Computed values

[transition-state theory on r2SCAN+rVV10 (no better than guessing on published processes)] bare Mo(110) versus bare amorphous Al2O3, initial uptake of MoCl5 with no inhibitor, precursor at 10 Pa (remark: this method missed its lab check on sticking probabilities; first steps on ideal surfaces, not a film's selectivity; one patch of a glass that a learned potential made; this approach missed its lab check on selectivity; uptake on Mo(110) may be too high; uptake on bare Al2O3 may be too high): log10 of the uptake rate on Mo(110) over that on bare Al2O3 (250 °C) = 0.0, log10 of the uptake rate on Mo(110) over that on bare Al2O3 (400 °C) = 0.0, log10 of the uptake rate on Mo(110) over that on bare Al2O3 (550 °C) = 0.0